DFT results

1. ferroelectric orthorhombic zirconia, P<sub>O</sub> defect, Wyckoff 4a site, coordinated by 3 Zr and 1 O, mean neighbour distance 2.23 Å: DD-RSH-CAM d<sub>NN</sub>(P–O) at q = +5 1.56 Å, off-center distance of the P dopant, charge state +5 1.17 Å, d<sub>NN</sub>(P–O) at q = +3 1.62 Å, off-center distance of the P dopant, charge state +3 1.18 Å, d<sub>NN</sub>(P–O) at q = +1 1.70 Å, off-center distance of the P dopant, charge state +1 0.79 Å
2. bare Ru(0001), reaction Ru(tmm)(CO)3 → Ru(tmm)(CO)2* + CO* (Ru(tmm)(CO)3 = tricarbonyl(trimethylenemethane)ruthenium) at a full inhibitor layer of butanethiol (bound by BuSH → C4H9S* + ½ H2; 5.7 per nm²), 1.57 nm² cell, gas at 10 Pa: transition-state theory on optB88-vdW//r2SCAN+rVV10 (remark: not checked against measurements; from a constrained structure, not a true saddle; the inhibitors move aside, over an unknown barrier; the top may be a constrained point on the way into the layer; with estimated vibrations) Arrhenius activation energy for reaction from the adsorbed state (250 °C) 4.77 eV, decadic logarithm of the rate coefficient in s⁻¹ for reaction out of the adsorbed state at 250 °C -33.5, log10 of the reactive sticking probability at 250 °C -47.3
3. InGaZnO<sub>4</sub> (amorphous), Zn atom (bonded to 3 O and 1 H; to 4 O without the defect; 1.68 Å from the defect) at interstitial H (charge -1; as H on metal; nearest metals Zn at 1.7 Å, Zn at 1.7 Å, In at 2.6 Å, Ga at 3.3 Å and Zn at 3.3 Å): r²SCAN (remark: not checked against measurements; a learned potential made the glass; usually not the lowest form at this charge; without the cell's charged background, about 0.2 eV higher per unit of positive charge; with the core hole its sign may differ) ΔE<sub>B</sub>(Zn 1s, initial state) with respect to the pristine-film Zn average -0.11 eV, initial-state zinc 1s core-electron binding energy minus that of the same atom without the defect 0.41 eV
4. 4H-silicon carbide (P6<sub>3</sub>mc, No. 186), Sb<sub>C</sub> defect, 4H, hex. C site, net charge +1, 1E+20 defects/cc, excl. free-carrier scattering: PBEsol (partly with r2SCAN force constants) + T-matrix and Boltzmann transport (remark: the same calculation in r2SCAN missed its lab check on dopants that give free carriers; from a small supercell, whose images affect the defect strongly) mean rate of pure mass-difference scattering of phonons by defects at 2 THz 1.7 ns⁻¹, mean rate of pure mass-difference scattering of phonons by defects at 3 THz 15 ns⁻¹, mean rate of pure mass-difference scattering of phonons by defects at 4 THz 130 ns⁻¹, mean rate of pure mass-difference scattering of phonons by defects at 6 THz 210 ns⁻¹, mean rate of pure mass-difference scattering of phonons by defects at 8 THz 70 ns⁻¹, mean rate of pure mass-difference scattering of phonons by defects at 12 THz 83 ns⁻¹
5. the gas-phase reaction AlMe2(nPr) → AlMe2 + nPr: ωB97M-V//PBE0-D3(BJ) (remark: not checked against measurements) enthalpy of bond dissociation at 298 K 335.1 kJ mol⁻¹, free energy change ΔG for the reaction at 298 K, 1 bar 283 kJ mol⁻¹, free energy change ΔG for the reaction at 500 K, 1 bar 246 kJ mol⁻¹, free energy change ΔG for the reaction at 700 K, 1 bar 210 kJ mol⁻¹
6. V_N–C_B pair in isolated 1L h-BN: rev-vdW-DF2 (remark: a lower bound, as the guest's own compounds aren't counted; not checked against measurements) formation energy of the defect in its neutral state, B-rich, with C from graphite 7.37 eV, formation energy of the defect in its neutral state, N-rich, with C from graphite 7.37 eV
7. cadmium telluride (CdTe) (F-43m, No. 216), 1/2[1-10](111) slip, on the shuffle plane, electron density n<sub>e</sub> = 10×10²⁰ /cm³ (free carriers): LDA on r2SCAN geometries (remark: not checked against measurements) unstable stacking fault energy γ<sub>usf</sub> with relaxation only normal to the slip plane 339 mJ/m²
8. Hf<sub>0.5</sub>Zr<sub>0.5</sub>O<sub>2</sub>, polar orthorhombic phase (Pca21), (101) thin film under +1% epitaxial strain, equal biaxial, one Hf<sub>16</sub>Zr<sub>16</sub>O<sub>64</sub> SQS supercell, single-domain, Cartesian 1 along the longest lattice vector of the polar cell, 3 along +P with fluorite as the zero of polarization: PBEsol (remark: not checked against measurements) elastic stiffness constant C<sub>11</sub> 356 GPa, elastic stiffness constant C<sub>22</sub> 389 GPa, elastic stiffness constant C<sub>33</sub> 374 GPa, elastic stiffness constant C<sub>23</sub> 124 GPa, elastic stiffness constant C<sub>13</sub> 106 GPa, elastic stiffness constant C<sub>12</sub> 133 GPa
9. Se vacancy near the interface of h-BN on monolayer WSe2, 1.6 Å deep in single-layer WSe<sub>2</sub> (interface 2), W-coordinated site, CN = 3: HSE06+D3(BJ) (remark: one site in one model; not converged with the cell's size; this method missed its lab check) (0/-1) charge transition level above the VBM of monolayer WSe<sub>2</sub> 1.26 eV, transition level below conduction band of monolayer WSe2 (0/-1) 0.49 eV, transition level above valence band of h-BN (0/-1) 2.76 eV, transition level below conduction band of h-BN (0/-1) 2.77 eV
10. amorphous TiO2, reaction Ti-O + HF → Ti-F + H-O of one molecule with one Ti-O bond, at one 1.78 Å bond picked for a low transition state, with the attacked Ti bonded to 5 O, and the leaving O to 2 Ti at an angle of 131° to the bond: rev-vdW-DF2 on r2SCAN+rVV10 geometries (remark: barely checked against measurements; a learned potential made the glass; other bonds change too; probably about 0.2 eV too low, to judge by coupled cluster on molecules; the search is unsure in glasses with a metal; the attacked bond doesn't fully break; the energy may include a settling of the glass) transition-state energy relative to the gas-phase molecule and pristine glass 0.00 eV
11. amorphous phase of In-Ga-Zn-O with 1:3:6 cation stoichiometry, O atom (bonded to 1 Ga and 3 Zn at 1.84 to 2.13 Å), melt-quench model no. 1, without defects: r2SCAN with semicore states (remark: such values missed their lab check; a learned potential made the glass) C_Q(¹⁷O) 2.67 MHz
12. TaI adsorbed on the Si-terminated TaSi<sub>2</sub>(10-12) surface: rev-vdW-DF2 total net Bader charge summed over the adsorbate atoms 0.52 e, change in work function due to adsorption of one adsorbate per 1.53 nm² 0.04 eV, largest harmonic frequency of the adsorbed species 213 cm^-1
13. an intermediate of the gas-phase ligand exchange AlF3 + AlH(CH3)2 → AlHF2 + Al(CH3)2F, singlet, with both the old and the new bonds: ωB97X-D3(BJ) ΔS with respect to the free reactants at 298 K and 1 bar -165.7 J/(mol K), d(Al–Al) of the additional bond between the reactants 2.67 Å, Mayer bond order for the extra Al-Al bond linking the two reactants 0.18, net Hirshfeld charge on the first reactant moiety -0.13 e
14. dimerized 2×1 (100) surface of Si<sub>0.5</sub>Ge<sub>0.5</sub> with one hydrogen atom chemisorbed on each dimer atom, band of the bend of GeH bonded to two Ge and Si (mixed with the bend of GeH bonded to Ge and two Si; 2 modes per cell), 1.2 nm² supercell: PBEsol (remark: one random arrangement of the alloy) intensity-weighted mean harmonic frequency 535 cm^-1
15. (Al, Ta) co-doped rutile TiO<sub>2</sub> with 1 Al and 1 Ta on Ti sites in 8 formula units, +2% biaxially strained (110) film, most favorable arrangement found, P1 structure, a ≤ b in the ideal rutile setting, single-domain fixed-strain response at 0 K: r2SCAN+rVV10 with PBEsol's Born charges and ε∞ (remark: this method missed its lab check; for one orientation of the dopants; the cell is polar, so this may be a frozen ferroelectric's response; undoped rutile TiO2 comes out much too soft) smallest principal static dielectric constant ε<sub>s</sub>,min 149, second-largest principal static dielectric constant 187, maximum principal static relative permittivity 433
16. the gas-phase reaction AlMe2Cl(NCMe) → AlMe2Cl + MeCN, NCMe: acetonitrile: ωB97M(2)//PBE0-D3(BJ) (remark: this method missed its lab check) enthalpy of bond dissociation at 298 K 80.9 kJ mol⁻¹